OH-functionalized amorphous SiO₂ (4.1 groups/nm²), reaction O-H* + O-Ti(C5H5)(NMe2)2* → (O)2Ti(C5H5)(NMe2)* + HNMe2 (later ligand exchange; following O-H* + TiCp(NMe2)3 → O-Ti(C5H5)(NMe2)2* + HNMe2; the grafted Ti is bonded to one O of the surface), cell area 1.45 nm² by r²SCAN+rVV10 (remark: one patch of a glass that a learned potential made) => vacuum-referenced highest occupied level of the unreacted slab -5.20 eV, lowest unoccupied orbital energy of the unreacted slab on the vacuum scale -2.23 eV, highest occupied orbital energy E_HOMO of the reacted slab (vacuum level at zero, any gaseous product desorbed) -5.58 eV, lowest unoccupied energy level of the product slab with respect to vacuum, without any gaseous by-product -2.24 eV